First-principles data

* amorphous MoO₃ with 4.1 × 10¹⁴ OH/cm² (model of Mo native oxide), tricarbonyl(trimethylenemethane)ruthenium adsorbed on a full inhibitor layer of pyridine (bound by pyridine → C5H4N* + H*; 2.0 per nm²), less one molecule per cell,, lateral cell area: 1.46 nm²: r2SCAN+rVV10 (remark: one patch of a glass that a learned potential made) shortest distance from the molecule's C to the surface's H 2.32 Å, precursor Ru height relative to the top of the undisturbed layer (highest heavy atom) 1.1 Å, total Bader charge of the adsorbed molecule 0.03 e
* Si(100)-(2×1) surface with one OH and one H per dimer and all OH groups aligned on one side of the row, HfCl4 adsorbed on a full inhibitor layer of (dimethylamino)trimethylsilane (bound by SiMe3(NMe2) + H* → SiC3H9* + C2H7N; 3.4 per nm²), less one molecule per cell,, 1.18 nm² periodic slab, gas held at 10 Pa: transition-state theory on optB88-vdW//r2SCAN+rVV10 (remark: not checked against measurements; with estimated vibrations) log10 θ_mol,eq (fractional, non-reactive) at 250 °C -3.7
* bare TiN(100), tris(methylcyclopentadienyl)yttrium adsorbed on a full inhibitor layer of butanethiol (bound by BuSH → C4H9S* + ½ H2; 5.6 per nm²), 1.78 nm² cell, gas at 10 Pa: transition-state theory on r2SCAN+rVV10 (remark: not checked against measurements; its electronic state is in doubt; the reference layer relaxed to a lower form; with estimated vibrations) log10 θ_mol,eq (fractional, non-reactive) at 250 °C -9.7
* monoclinic HfO₂(001) (aminated, bridging NH₂: 3.8 nm⁻², bridging OH: 3.8 nm⁻²), reaction [C6H6N]* + HfCl4 → Cl* + [C6H6N]HfCl3 at a full inhibitor layer of aniline (bound by aniline + NH2* → C6H6N* + NH3; 3.8 per nm²), 1.06 nm² periodic slab, gas held at 10 Pa: transition-state theory on r2SCAN+rVV10 (remark: not checked against measurements; in the adsorbed product the ligand only bridges to the surface; no saddle was found; the products lie above the transition state; the slab has a lower form; with estimated vibrations) log10 of the net turnover frequency in s⁻¹ at 150 °C, neglecting competing reactions -7.6, log10 of the net turnover frequency in s⁻¹ at 250 °C, neglecting competing reactions -5.2, log10 of the net turnover frequency in s⁻¹ at 350 °C, neglecting competing reactions -3.5